[r2SCAN] orthorhombic LaYMgO₄ [Pbcm]: ΔH_f = -3.5 eV/atom
[r2SCAN+DMFT at 300 K with a fixed double counting, paramagnetic] monoclinic BaTi₂Te₄ [C2/m], double counting: fixed, bands: r2scan, kelvin: 300: E_g (DMFT, paramagnetic) = 0.0 eV, largest PM-state long-lived site magnetic moment along one axis calculated with DMFT = 0.61 Bohr magnetons, max. local √⟨m_z²⟩ (DMFT) = 1.63 Bohr magnetons